First-principles data

crystal	system	method	remark	thermochemical threshold energy at 0 K [eV]
POI⁻ + I dissociation channel of electron attachment to an isolated POI2 molecule	-	CCSD(T)//ωB97X-D3(BJ)	not checked against measurements	-1.22
gas-phase dissociative electron attachment e⁻ + TiCpH → TiCp⁻ + H	-	ωB97M-V//ωB97X-D3(BJ)	not checked against measurements; a ground state's spin is unsure	2.72
gas-phase dissociative electron attachment e⁻ + Mg(iPr-amd) → Mg + iPr-amd⁻	iPr-amd: N,N'-diisopropylacetamidinato	PBE0-D3(BJ)//ωB97X-D3(BJ)	not checked against measurements	0.75
gas-phase dissociative ionization e⁻ + Co(MeCp)(CO)2 → Co(MeCp)(CO) + CO⁺ + 2 e⁻	-	r2SCAN-D4//ωB97X-D3(BJ)	not checked against measurements; the double hybrid and the other functionals disagree	15.84
reaction Sb(NH2)2(g) + e⁻ → Sb(NH2)(g) + NH2⁻(g)	-	ωB97M-V//ωB97X-D3(BJ)	not checked against measurements; a ground state's spin is unsure	1.95
ionizing collision of an electron with a free BCl2(NCO) molecule producing BCl(NCO) + Cl⁺ + 2e	-	PBE0-D3(BJ)//ωB97X-D3(BJ)	not checked against measurements	17.97
the gas-phase dissociative electron attachment e⁻ + TeO2Br2 → TeO2Br + Br⁻	-	PBE0-D3(BJ)//ωB97X-D3(BJ)	not checked against measurements	-1.57
gas-phase ion-pair formation e⁻ + Al(NMe2) → Al⁺ + NMe2⁻ + e⁻	-	CCSD(T)//ωB97X-D3(BJ)	not checked against measurements	9.26
the gas-phase dissociative ionization e⁻ + CHF2CHF2 → CHF2⁺ + CHF2 + 2 e⁻	parent molecule: 1,1,2,2-tetrafluoroethane	ωB97M-V//ωB97X-D3(BJ)	-	12.62
e + AlH3(NH3) → H + AlH2(NH3)+ + 2e (dissociative ionization, gas phase)	-	PBE0-D3(BJ)//ωB97X-D3(BJ)	not checked against measurements	9.16
gas-phase dissociative ionization e⁻ + WCl5(NEtMe) → WCl4(NEtMe) + Cl⁺ + 2 e⁻	-	r2SCAN-D4//ωB97X-D3(BJ)	not checked against measurements	15.60
reaction Co(PF3)3(g) + e⁻ → Co(PF3)2(g) + PF3⁻(g)	-	B2GP-PLYP-D3(BJ)//ωB97X-D3(BJ)	not checked against measurements; the double hybrid and the other functionals disagree; spin-contaminated; an electronic state is unsure	3.17
gas-phase dissociative ionization e⁻ + RhCp(SMe2) → RhCp + Me2S⁺ + 2 e⁻	-	r2SCAN-D4//ωB97X-D3(BJ)	not checked against measurements; a ground state's spin is unsure	9.94
dissociative electron capture by gaseous IrHF3 to give IrF3 + H⁻	-	PBE0-D3(BJ)//ωB97X-D3(BJ)	not checked against measurements	1.86
gas-phase dissociative ionization e⁻ + AlMe(NH3) → Al(NH3)⁺ + CH3 + 2 e⁻	-	CCSD(T)//ωB97X-D3(BJ)	not checked against measurements	7.92
MoOF⁻ + F dissociation channel of electron attachment to an isolated MoOF2 molecule	-	CCSD(T)//ωB97X-D3(BJ)	not checked against measurements; some of this molecule's thresholds have a large triples correction	4.14
e + GaFI → F + GaI+ + 2e (dissociative ionization, gas phase)	-	ωB97M-V//ωB97X-D3(BJ)	not checked against measurements	12.30
gas-phase dissociative electron attachment e⁻ + TiCpCl → TiCp + Cl⁻	-	CCSD(T)//ωB97X-D3(BJ)	not checked against measurements; a ground state's spin is unsure	1.99
the gas-phase dissociative ionization e⁻ + RuHCl2 → RuHCl⁺ + Cl + 2 e⁻	-	CCSD(T)//ωB97X-D3(BJ)	not checked against measurements	12.31
the gas-phase dissociative ionization e⁻ + VOBr2 → VBr2 + O⁺ + 2 e⁻	-	CCSD(T)//ωB97X-D3(BJ)	not checked against measurements; a large triples correction	19.58
e + ZnFCl → Cl + ZnF+ + 2e (dissociative ionization, gas phase)	-	ωB97M-V//ωB97X-D3(BJ)	not checked against measurements	13.78
dissociative ionization of gaseous Hf(GeH3)Cl3 by electron impact to give HfCl3 + GeH3⁺ + 2 e⁻	-	PBE0-D3(BJ)//ωB97X-D3(BJ)	not checked against measurements	10.63
BCl(NCO)⁻ + Cl dissociation channel of electron attachment to an isolated BCl2(NCO) molecule	-	B2GP-PLYP-D3(BJ)//ωB97X-D3(BJ)	not checked against measurements	3.82
gas-phase dissociative ionization e⁻ + iPrOH → CH3CHOH⁺ + CH3 + 2 e⁻	parent molecule: isopropanol	r2SCAN-D4//ωB97X-D3(BJ)	-	10.08
the gas-phase dissociative ionization e⁻ + RhCp(thf) → Rh(thf)⁺ + Cp + 2 e⁻	thf: tetrahydrofuran	B2GP-PLYP-D3(BJ)//ωB97X-D3(BJ)	not checked against measurements	9.34
gas-phase electron-impact dissociative ionization e + CH3CF=CH2 → F⁺ + CH3CCH2 + 2e	parent molecule: 2-fluoropropene	r2SCAN-D4//ωB97X-D3(BJ)	-	22.70
ionizing collision of an electron with a free TaH2F3 molecule producing TaH2F2 + F⁺ + 2e	-	ωB97M-V//ωB97X-D3(BJ)	not checked against measurements	23.15
the gas-phase dissociative ionization e⁻ + CoOCl → CoCl⁺ + O + 2 e⁻	-	PBE0-D3(BJ)//ωB97X-D3(BJ)	not checked against measurements	12.74
gas-phase dissociative electron attachment e⁻ + AlF3(NHMe2) → AlF2(NHMe2)⁻ (as loosely held pieces) + F	-	r2SCAN-D4//ωB97X-D3(BJ)	not checked against measurements	6.27
gas-phase dissociative electron attachment e⁻ + AcOMe → CH3CO + OCH3⁻	parent molecule: methyl acetate	r2SCAN-D4//ωB97X-D3(BJ)	not checked against measurements	2.63
gas-phase dissociative electron attachment e⁻ + IrMe(CO) → Ir(CO) + CH3⁻	-	CCSD(T)//ωB97X-D3(BJ)	not checked against measurements	2.34
dissociative electron capture by gaseous PH2I to give PHI + H⁻	-	ωB97M-V//ωB97X-D3(BJ)	not checked against measurements	2.52